Calculations on a neutral Rh vacancy in half-Heusler HfRhAs (space group F-43m) (24-atom cell, from the pure elements) with PET-OMat-S (machine-learned potential) yield a formation energy of 2.06 eV.